DFT results

Crystal	Symmetry	Case	Theory	Remark	Result
beta-Si₃N₄	-	O-for-N substitution complexed with an Al-for-Si substitution, 3-coordinate N site, mean N–Si bond length 1.73 Å, spin-only moments 0 μB (charge 0) and 1 μB (charge -1)	r²SCAN	one charge is never the lowest (negative U); one vibration describes it poorly; from an extrapolated curve; such barriers missed their lab check, and real ones can be far lower	classical barrier for electron capture at charge state 0 (configuration-coordinate diagram) 0.92 eV; non-radiative electron-capture barrier by Marcus theory, starting from charge state 0 0.52 eV; Marcus-theory energy barrier to hole capture, initial charge -1 0.26 eV
zinc-blende GaAs	F-43m	O on As's site next to a vacancy of As, net spin 1 μB at charge +1 and 0 μB at charge 0, in a metastable form at charge +1	HSE	one charge is never the lowest (negative U); one vibration describes it poorly; from an extrapolated curve; such barriers missed their lab check, and real ones can be far lower	classical h⁺ capture barrier (CCD curve crossing, q_initial = 0) 0.01 eV; Marcus-theory energy barrier to hole capture, initial charge 0 0.00 eV
monoclinic ZrO2	P21/c	Mn on Zr's site, net spin 4 μB at charge +1 and 3 μB at charge 0	r²SCAN	the spin is unsure; such barriers missed their lab check, and real ones can be far lower	classical barrier for electron capture at charge state +1 (configuration-coordinate diagram) 2.49 eV
monoclinic Ga₂O₃	-	Re-for-Ga substitution, 6-coordinate Ga site, mean Ga–O bond length 2.00 Å, spin-only moments 2 μB (charge +2) and 3 μB (charge +1)	HSE	the carrier changes its orbital on the way; such barriers missed their lab check, and real ones can be far lower	classical barrier for electron capture at charge state +2 (configuration-coordinate diagram) 0.48 eV; non-radiative electron-capture barrier by Marcus theory, starting from charge state +2 0.51 eV
ZnGaInO₄	P2/m, #10	vacant Zn site complexed with a W-for-In substitution, ordered cation arrangement, at the In site with 6 O nearest neighbours, mean distance 2.19 Å, net magnetization 0 μB in charge state +1 and 1 μB in charge state 0	r²SCAN	one charge would lose its carrier to a band; such barriers missed their lab check, and real ones can be far lower	classical barrier for electron capture at charge state +1 (configuration-coordinate diagram) 0.30 eV; classical h⁺ capture barrier (CCD curve crossing, q_initial = 0) 0.48 eV
bixbyite In2O3	Ia-3	Mo on In's site next to a vacancy of In, on the In site with 6 O neighbours at a mean 2.18 Å and the In site with 6 O neighbours at a mean 2.19 Å, net spin 1 μB at charge +1 and 0 μB at charge 0	HSE	one charge is never the lowest (negative U); the carrier changes its orbital on the way; the host also self-traps holes; from an extrapolated curve; such barriers missed their lab check, and real ones can be far lower	classical h⁺ capture barrier (CCD curve crossing, q_initial = 0) 0.00 eV
rutile TiO2	P42/mnm	Fe on Ti's site, net spin 4 μB at charge 0 and 5 μB at charge -1	HSE	depends on the cell's size; the host also self-traps holes; from an extrapolated curve; such barriers missed their lab check, and real ones can be far lower	classical h⁺ capture barrier (CCD curve crossing, q_initial = -1) 0.06 eV; Marcus-theory energy barrier to hole capture, initial charge -1 0.07 eV
GaN	-	Zn-for-Ga substitution complexed with a Be-for-Ga substitution, μ_tot(q = 0) = 0 μB, μ_tot(q = -1) = 1 μB	HISS	one charge is never the lowest (negative U); a lower electronic state was found; the carrier changes its orbital on the way; one vibration describes it poorly; such barriers missed their lab check, and real ones can be far lower	classical h⁺ capture barrier (CCD curve crossing, q_initial = -1) 0.48 eV
alpha-Al₂O₃	-	Pt-for-Al substitution, μ_tot(q = -2) = 1 μB, μ_tot(q = -3) = 0 μB	DD-r²SCAN	one charge is never the lowest (negative U); such barriers missed their lab check, and real ones can be far lower	classical barrier for electron capture at charge state -2 (configuration-coordinate diagram) 0.25 eV; non-radiative electron-capture barrier by Marcus theory, starting from charge state -2 0.17 eV
rutile SnO2	P42/mnm	vacancy of Sn, net spin 2 μB at charge -2 and 1 μB at charge -3	DD-r²SCAN	one charge is never the lowest (negative U); from an extrapolated curve; such barriers missed their lab check, and real ones can be far lower	classical h⁺ capture barrier (CCD curve crossing, q_initial = -3) 0.74 eV
monoclinic HfO₂	P2₁/c, #14	Li at an interstitial site complexed with a Sr-for-Hf substitution, μ_tot(q = +1) = 0 μB, μ_tot(q = 0) = 1 μB	DD-r²SCAN	one charge is never the lowest (negative U); the carrier changes its orbital on the way; one vibration describes it poorly; from an extrapolated curve; such barriers missed their lab check, and real ones can be far lower	classical barrier for electron capture at charge state +1 (configuration-coordinate diagram) 0.00 eV; non-radiative electron-capture barrier by Marcus theory, starting from charge state +1 0.13 eV
ZnO	-	Re-for-Zn substitution, μ_tot(q = +4) = 1 μB, μ_tot(q = +3) = 2 μB	r²SCAN	an unsure charge correction; one charge would lose its carrier to a band; such barriers missed their lab check, and real ones can be far lower	classical h⁺ capture barrier (CCD curve crossing, q_initial = +3) 0.60 eV
ZnTe	-	Cu-for-Zn substitution, μ_tot(q = 0) = 1 μB, μ_tot(q = -1) = 0 μB	HSE	from an extrapolated curve; such barriers missed their lab check, and real ones can be far lower	classical h⁺ capture barrier (CCD curve crossing, q_initial = -1) 0.06 eV; Marcus-theory energy barrier to hole capture, initial charge -1 0.04 eV
AlN	-	vacant N site complexed with a Si-for-Al substitution, μ_tot(q = 0) = 0 μB, μ_tot(q = -1) = 1 μB	DD-r²SCAN	a lower electronic state was found; from an extrapolated curve; such barriers missed their lab check, and real ones can be far lower	classical barrier for electron capture at charge state 0 (configuration-coordinate diagram) 0.10 eV
4H-SiC	-	Mg-for-Si substitution complexed with a Ge-for-Si substitution, Si_h–Si_k site pair, M(q = -1) = 1 μ_B, M(q = -2) = 0 μ_B	DD-r²SCAN	the pair isn't bound at some charges; such barriers missed their lab check, and real ones can be far lower	classical barrier for electron capture at charge state -1 (configuration-coordinate diagram) 1.53 eV; non-radiative electron-capture barrier by Marcus theory, starting from charge state -1 1.96 eV; Marcus-theory energy barrier to hole capture, initial charge -2 0.62 eV
ordered Hf₀.₅Zr₀.₅O₂	Pc, #7	S-for-O substitution, O site, 1 Hf + 2 Zr neighbours at a mean 2.11 Å, net moment 0 μB at charge 0 and 1 μB at charge -1, metastable form at charge 0	r²SCAN	from an extrapolated curve; such barriers missed their lab check, and real ones can be far lower	classical barrier for electron capture at charge state 0 (configuration-coordinate diagram) 0.10 eV; non-radiative electron-capture barrier by Marcus theory, starting from charge state 0 0.11 eV